Computed values

bare Cu(110), ordered monolayer of the thiol C6H6S (R-SH → RS* + ½ H2, R = phenyl), 3.72 molecules per nm², 1 per cell / rev-vdW-DF2 (remark: not checked against measurements; without the metal adatoms that real thiolates bind; a thicker slab binds a little more weakly) / monolayer formation energy per molecule from the uncoated substrate and the vapor (negative values favorable) -1.83 eV / reaction energy per unit area relative to the uncoated surface and gas-phase molecules (negative = favorable) -6.8 eV/nm²
pristine (10-10) face of AlN, ordered monolayer of the phosphonic acid C11H25O3P (R-PO(OH)2 → RPO3H* + H*, R = undecyl, H* on a surface anion), molecules packed at 3.24 per nm², 1 to a cell / rev-vdW-DF2 (remark: not checked against measurements; protons moved, so the layer isn't quite the equation's product) / monolayer formation energy per molecule from the uncoated substrate and the vapor (negative values favorable) -7.29 eV / reaction energy per unit area relative to the uncoated surface and gas-phase molecules (negative = favorable) -23.6 eV/nm²
pristine (001) facet of monoclinic-phase HfO₂, ordered monolayer of the thiol C11H25NS (R-SH → RS* + H*, R = 11-aminoundecyl, H* on a surface anion), molecules packed at 3.79 per nm², 1 to a cell / rev-vdW-DF2 (remark: not checked against measurements; the surface may rebuild to a lower form) / monolayer formation energy per molecule from the uncoated substrate and the vapor (negative values favorable) -2.49 eV / reaction energy per unit area relative to the uncoated surface and gas-phase molecules (negative = favorable) -9.5 eV/nm²
pristine Au(111), ordered monolayer of the amine C12H27N (R-NH2 → RNH2*, R = dodecyl), molecules packed at 4.58 per nm², 1 to a cell / rev-vdW-DF2 (remark: not checked against measurements; without the herringbone reconstruction) / monolayer formation energy per molecule from the uncoated substrate and the vapor (negative values favorable) -1.42 eV / reaction energy per unit area relative to the uncoated surface and gas-phase molecules (negative = favorable) -6.5 eV/nm² / work function of the surface without the monolayer 5.44 eV
bare tetragonal SrTiO3(001), TiO2-ended, ordered monolayer of the alcohol C8H18O (R-OH → RO* + H*, R = octyl, H* on a surface anion), 4.95 molecules per nm², 3 per cell / r2SCAN+rVV10 on rev-vdW-DF2 geometries (remark: not checked against measurements) / monolayer formation energy per molecule from the uncoated substrate and the vapor (negative values favorable) -2.03 eV
pristine Ir(111), ordered monolayer of the thiol C2H6S (R-SH → RS* + ½ H2, R = ethyl), molecules packed at 4.49 per nm², 2 to a cell / r2SCAN+rVV10 on rev-vdW-DF2 geometries (remark: not checked against measurements; a thicker slab probably binds a little more strongly) / monolayer formation energy per molecule from the uncoated substrate and the vapor (negative values favorable) -1.94 eV
pristine (110) face of RuAl, ordered monolayer of the alkyne C20H38 (R-C≡CH → RCC* + ½ H2, R = octadecyl), molecules packed at 3.19 per nm², 2 to a cell / optB88-vdW on rev-vdW-DF2 geometries (remark: not checked against measurements; r2SCAN+rVV10's magnetism here may be an artefact) / monolayer formation energy per molecule from the uncoated substrate and the vapor (negative values favorable) -4.04 eV
unpassivated (010) face of β-Ga₂O₃, ordered monolayer of the amine C18H39N (R-NH2 → RNH2*, R = octadecyl), molecules packed at 2.91 per nm², 2 to a cell / BEEF-vdW on rev-vdW-DF2 geometries (remark: not checked against measurements; the uncoated surface has a lower, rebuilt form; includes a rearrangement of the surface) / monolayer formation energy per molecule from the uncoated substrate and the vapor (negative values favorable) -2.62 eV
pristine (100) face of TiN, ordered monolayer of the carboxylic acid C12H25NO2 (R-COOH → RCOO* + ½ H2, R = 11-aminoundecyl), molecules packed at 3.74 per nm², 1 to a cell / BEEF-vdW on rev-vdW-DF2 geometries (remark: not checked against measurements) / monolayer formation energy per molecule from the uncoated substrate and the vapor (negative values favorable) -2.94 eV / work function of the surface without the monolayer 3.15 eV
uncoated θ-TaN(0001) whose outermost layer is Ta, ordered monolayer of the phosphonic acid C6H7O3P (R-PO(OH)2 → RPO3H* + ½ H2, R = phenyl), molecules packed at 3.36 per nm², 1 to a cell / BEEF-vdW on rev-vdW-DF2 geometries (remark: not checked against measurements; the uncoated surface has a lower, rebuilt form; a packing that reacted further is lower, so the layer may not last) / monolayer formation energy per molecule from the uncoated substrate and the vapor (negative values favorable) -2.78 eV
unpassivated (10-10) face of wurtzite ZnO, ordered monolayer of the phosphonic acid C2H7O3P (R-PO(OH)2 → RPO3H* + H*, R = ethyl, H* on a surface anion), molecules packed at 3.98 per nm², 2 to a cell / BEEF-vdW on rev-vdW-DF2 geometries (remark: not checked against measurements; a proton has passed between the heads, so the equation gives their average form) / monolayer formation energy per molecule from the uncoated substrate and the vapor (negative values favorable) -2.63 eV
pristine (110) surface of rutile TiO₂, ordered monolayer of the phosphonic acid C7H9O3P (R-PO(OH)2 → RPO3H* + H*, R = benzyl, H* on a surface anion), molecules packed at 5.23 per nm², 2 to a cell / rev-vdW-DF2 (remark: not checked against measurements; sensitive to the slab's thickness; not every molecule is bonded to the surface; protons moved, so the layer isn't quite the equation's product) / monolayer formation energy per molecule from the uncoated substrate and the vapor (negative values favorable) -2.05 eV / reaction energy per unit area relative to the uncoated surface and gas-phase molecules (negative = favorable) -10.7 eV/nm²
clean β-Mo₂N-structure W₂N(001), tetragonal phase, ordered monolayer of the thiol C4H10S (R-SH → RS* + ½ H2, R = butyl), molecules packed at 5.46 per nm², 1 to a cell / optB88-vdW on rev-vdW-DF2 geometries (remark: not checked against measurements; the uncoated surface has a lower, rebuilt form) / monolayer formation energy per molecule from the uncoated substrate and the vapor (negative values favorable) -2.64 eV
bare NiAl(110), ordered monolayer of the carboxylic acid C7HF5O2 (R-COOH → RCOO* + ½ H2, R = pentafluorophenyl), 2.89 molecules per nm², 1 per cell / r2SCAN+rVV10 on rev-vdW-DF2 geometries (remark: not checked against measurements) / monolayer formation energy per molecule from the uncoated substrate and the vapor (negative values favorable) -1.92 eV / work function of the surface without the monolayer 4.87 eV
pristine Pt(111), ordered monolayer of the phosphonic acid C8H19O3P (R-PO(OH)2 → RPO3H* + ½ H2, R = octyl), molecules packed at 5 per nm², 1 to a cell / r2SCAN+rVV10 on rev-vdW-DF2 geometries (remark: not checked against measurements; includes a rearrangement of the surface) / monolayer formation energy per molecule from the uncoated substrate and the vapor (negative values favorable) -1.66 eV
pristine Ni(111), ordered monolayer of the amine C12H27N (R-NH2 → RNH2*, R = dodecyl), molecules packed at 3.85 per nm², 1 to a cell / optB88-vdW on rev-vdW-DF2 geometries (remark: not checked against measurements) / monolayer formation energy per molecule from the uncoated substrate and the vapor (negative values favorable) -2.19 eV
pristine (110) surface of rutile GeO₂, ordered monolayer of the carboxylic acid C13H26O2 (R-COOH → RCOO* + H*, R = dodecyl, H* on a surface anion), molecules packed at 2.8 per nm², 1 to a cell / optB88-vdW on rev-vdW-DF2 geometries (remark: not checked against measurements; sensitive to the slab's thickness) / monolayer formation energy per molecule from the uncoated substrate and the vapor (negative values favorable) -3.31 eV
pristine (100) face of MgO, ordered monolayer of the phosphonic acid C10H6F17O3P (R-PO(OH)2 → RPO3H* + H*, R = 1H,1H,2H,2H-perfluorodecyl, H* on a surface anion), molecules packed at 3.25 per nm², 2 to a cell / optB88-vdW on rev-vdW-DF2 geometries (remark: not checked against measurements) / monolayer formation energy per molecule from the uncoated substrate and the vapor (negative values favorable) -3.47 eV
bare WC(0001), ending in W, ordered monolayer of the amine C12H27N (R-NH2 → RNH2*, R = dodecyl), molecules packed at 4.55 per nm², 1 to a cell / rev-vdW-DF2 (remark: not checked against measurements) / monolayer formation energy per molecule from the uncoated substrate and the vapor (negative values favorable) -2.07 eV / reaction energy per unit area relative to the uncoated surface and gas-phase molecules (negative = favorable) -9.4 eV/nm² / work function of the surface without the monolayer 5.15 eV
pristine (110) face of RuO₂, ordered monolayer of the carboxylic acid C7H6O2 (R-COOH → RCOO* + H*, R = phenyl, H* on a surface anion), molecules packed at 5.1 per nm², 2 to a cell / optB88-vdW on rev-vdW-DF2 geometries (remark: not checked against measurements; r2SCAN+rVV10's magnetism here may be an artefact; not every molecule is bonded to the surface; protons moved, so the layer isn't quite the equation's product; without spin, though the layer may be magnetic) / monolayer formation energy per molecule from the uncoated substrate and the vapor (negative values favorable) -2.34 eV
pristine Pd(111), ordered monolayer of the thiol C12H26S (R-SH → RS* + ½ H2, R = dodecyl), molecules packed at 4.36 per nm², 2 to a cell / rev-vdW-DF2 (remark: not checked against measurements; r2SCAN+rVV10's magnetism here may be an artefact) / monolayer formation energy per molecule from the uncoated substrate and the vapor (negative values favorable) -2.55 eV / reaction energy per unit area relative to the uncoated surface and gas-phase molecules (negative = favorable) -11.1 eV/nm² / work function of the surface without the monolayer 5.56 eV
pristine Rh(111), ordered monolayer of the carboxylic acid C12H24O3 (R-COOH → RCOO* + ½ H2, R = 11-hydroxyundecyl), molecules packed at 4.6 per nm², 2 to a cell / r2SCAN+rVV10 on rev-vdW-DF2 geometries (remark: not checked against measurements) / monolayer formation energy per molecule from the uncoated substrate and the vapor (negative values favorable) -1.99 eV / work function of the surface without the monolayer 5.25 eV
pristine (-111) facet of monoclinic-phase ZrO₂, ordered monolayer of the thiol C6HF5S (R-SH → RS* + H*, R = pentafluorophenyl, H* on a surface anion), molecules packed at 2.25 per nm², 1 to a cell / rev-vdW-DF2 (remark: not checked against measurements) / monolayer formation energy per molecule from the uncoated substrate and the vapor (negative values favorable) -1.97 eV / reaction energy per unit area relative to the uncoated surface and gas-phase molecules (negative = favorable) -4.4 eV/nm²
pristine (10-10) face of GaN, ordered monolayer of the sulfonic acid C10H5F17O3S (R-SO3H → RSO3* + H*, R = 1H,1H,2H,2H-perfluorodecyl, H* on a surface anion), molecules packed at 2.03 per nm², 1 to a cell / r2SCAN+rVV10 on rev-vdW-DF2 geometries (remark: not checked against measurements) / monolayer formation energy per molecule from the uncoated substrate and the vapor (negative values favorable) -4.98 eV